DFT results

[DFT-PBEsol] K₃VO₈ (I4̄2m, tetragonal) (remark: doubtful): mean clamped-ion dielectric constant = 2.972, long-wavelength index of refraction (isotropic average) = 1.724
[DFT-PBEsol] Pb2O3 (R-3): mean clamped-ion dielectric constant = 7.039, long-wavelength index of refraction (isotropic average) = 2.653
[r2SCAN+D3(BJ)-ATM] ZnCN₂ (I4̄2d, tetragonal), -1% uniaxial strain along [110]: mean clamped-ion dielectric constant = 3.480, long-wavelength index of refraction (isotropic average) = 1.865
[DFT-PBEsol] Na₂CuPS₄ (I4̄, tetragonal): mean clamped-ion dielectric constant = 5.660, long-wavelength index of refraction (isotropic average) = 2.379, linear birefringence (e-ray index minus o-ray index) = -0.100
[r2SCAN+D3(BJ)-ATM] Ca4TeSF4 (C2/m), on the lattice of Ca4SeSF4: mean clamped-ion dielectric constant = 3.605, long-wavelength index of refraction (isotropic average) = 1.899
[r2SCAN+D4] InGa₂AlAs₂P₂ (P2, monoclinic): mean clamped-ion dielectric constant = 9.785, long-wavelength index of refraction (isotropic average) = 3.128
[AK13] Tl₂HSI (P4mm, tetragonal): mean clamped-ion dielectric constant = 4.477, long-wavelength index of refraction (isotropic average) = 2.116
[DFT-PBEsol] KAuSeS (Pmc2₁, orthorhombic): mean clamped-ion dielectric constant = 7.438, long-wavelength index of refraction (isotropic average) = 2.727
[AM05] NaLi₂BiBr₆ (R3̄, rhombohedral), +2.25% biaxial strain in the (0001) plane: mean clamped-ion dielectric constant = 3.686, long-wavelength index of refraction (isotropic average) = 1.920, linear birefringence (e-ray index minus o-ray index) = -0.189
[DFT-r2SCAN] SrPdBr6 (R-3) (remark: doubtful): mean clamped-ion dielectric constant = 5.835, long-wavelength index of refraction (isotropic average) = 2.416
[r2SCAN+D3(BJ)] Sn2CN4 (Aea2): mean clamped-ion dielectric constant = 4.050, long-wavelength index of refraction (isotropic average) = 2.012
[DFT-r2SCAN] Au₂ZnSiS₄ (I4̄2m, tetragonal) (remark: doubtful): mean clamped-ion dielectric constant = 8.056, long-wavelength index of refraction (isotropic average) = 2.838
[DFT-r2SCAN] Rb2K2Au4SeS3 (Imm2): mean clamped-ion dielectric constant = 4.298, long-wavelength index of refraction (isotropic average) = 2.073
[DFT-PBEsol] SrMg₂H₆ (P3̄1m, trigonal): mean clamped-ion dielectric constant = 3.811, long-wavelength index of refraction (isotropic average) = 1.952, linear birefringence (e-ray index minus o-ray index) = -0.055
[r2SCAN+D3(BJ)-ATM] Ca₃PF₃ (P2₁/m, monoclinic) (remark: doubtful): mean clamped-ion dielectric constant = 3.703, long-wavelength index of refraction (isotropic average) = 1.924
[HLE16] Rb₃YCl₆ (R3̄, rhombohedral): mean clamped-ion dielectric constant = 2.086, long-wavelength index of refraction (isotropic average) = 1.444, linear birefringence (e-ray index minus o-ray index) = 0.005
[DFT (LDA)] CsAg₃Br₄ (Pm3̄m, cubic) (remark: doubtful): mean clamped-ion dielectric constant = 5.736, long-wavelength index of refraction (isotropic average) = 2.395
[DFT-PBEsol] Zn₂HgAsI₃ (Pm, monoclinic) (remark: doubtful): mean clamped-ion dielectric constant = 7.007, long-wavelength index of refraction (isotropic average) = 2.647
[DFT-PBEsol] CuNbO3 (C2/m), +1.6% biaxial strain in the (001) plane (remark: doubtful): mean clamped-ion dielectric constant = 6.408, long-wavelength index of refraction (isotropic average) = 2.531
[DFT (LDA)] LaAgO2 (P63/mmc): mean clamped-ion dielectric constant = 4.830, long-wavelength index of refraction (isotropic average) = 2.198, linear birefringence (e-ray index minus o-ray index) = -0.046
[DFT-PBEsol] Ga₂Al₃P₄As (Imm2, orthorhombic), -1.2% biaxial strain in the (010) plane (remark: doubtful): mean clamped-ion dielectric constant = 9.393, long-wavelength index of refraction (isotropic average) = 3.065
[DFT-PBEsol] Th2NAsO (P3m1), +1% biaxial strain in the (0001) plane (remark: doubtful): mean clamped-ion dielectric constant = 9.901, long-wavelength index of refraction (isotropic average) = 3.147
[r2SCAN+D3(BJ)] Mg2CdZnO4 (R3m): mean clamped-ion dielectric constant = 4.059, long-wavelength index of refraction (isotropic average) = 2.015, linear birefringence (e-ray index minus o-ray index) = -0.011
[DFT-PBEsol] AsSAt (P2₁/m, monoclinic) (remark: doubtful): mean clamped-ion dielectric constant = 13.84, long-wavelength index of refraction (isotropic average) = 3.720
[DFT-PBEsol] NbCoSi (F4̄3m, cubic), +4.5% uniaxial strain along [111], other dimensions held (remark: doubtful): mean clamped-ion dielectric constant = 23.15, long-wavelength index of refraction (isotropic average) = 4.811
[EV93] Sr₄H₃F₅ (P4̄3m, cubic): mean clamped-ion dielectric constant = 2.487, long-wavelength index of refraction (isotropic average) = 1.577, linear birefringence (e-ray index minus o-ray index) = 0.000
[r2SCAN+D3(BJ)-ATM] MgAl₂SnO₆ (R3, rhombohedral): mean clamped-ion dielectric constant = 3.414, long-wavelength index of refraction (isotropic average) = 1.848, linear birefringence (e-ray index minus o-ray index) = -0.038
[r2SCAN+D4] Fr6S2IBr (P-6m2): mean clamped-ion dielectric constant = 3.139, long-wavelength index of refraction (isotropic average) = 1.772
[DFT-r2SCAN] Li₂CdSiS₃Te (Cm, monoclinic): mean clamped-ion dielectric constant = 5.031, long-wavelength index of refraction (isotropic average) = 2.243
[DFT-r2SCAN] MgB2Se2S2 (Cm): mean clamped-ion dielectric constant = 5.473, long-wavelength index of refraction (isotropic average) = 2.339
[DFT-PBEsol] BaPb₃Te₄ (Cmmm, orthorhombic) (remark: doubtful): mean clamped-ion dielectric constant = 17.75, long-wavelength index of refraction (isotropic average) = 4.213
[r2SCAN+D3(BJ)-ATM] Mg₂Cd₂STe₃ (Cm, monoclinic): mean clamped-ion dielectric constant = 5.766, long-wavelength index of refraction (isotropic average) = 2.401